monoclinic hafnia (P2₁/c, #14), interstitial tungsten (Wᵢ), total spin moment of 1 μB in the -1 charge state and 0 μB in the -2 charge state
functional: DFT (r2SCAN)
remark: such energies were too low in their lab check
vertical defect-to-conduction-band transition energy, initial charge -2: 1.02 eV

ordered Hf₀.₅Zr₀.₅O₂ (Pc, #7), aluminum substituting for hafnium (AlHf), total spin moment of 1 μB in the 0 charge state and 0 μB in the -1 charge state
functional: DFT (r2SCAN)
remark: the same atoms are lower as another defect; the host also self-traps holes; such energies were too low in their lab check
vertical photoionisation energy for hole release from charge state 0: 1.69 eV